DFT results

Q: What does DFT-r2SCAN give for the Ag<sub>Hg</sub> defect (site 2 of 2) in CuHg<sub>2</sub>GaS<sub>4</sub> (I-4, No. 82) (dopant: Ag, 25%)?
A: The lattice constant a is 5.659 Å, the lattice constant c is 10.82 Å, the mean distance between the dopant and its 4 nearest neighbours is 2.527 Å and the lattice volume change on a per-atom basis is -1.498 %.

Task: estimate the DFT-r2SCAN result for Zr substituting for Sc (site 1 of 3) in Sc6AlN7 (I4/mmm) (16.7% Zr).
Answer: lattice constant a 3.165 Å, lattice constant c 31.11 Å, mean distance between the dopant and its 6 nearest neighbours 2.226 Å and lattice volume change on a per-atom basis 1.101 %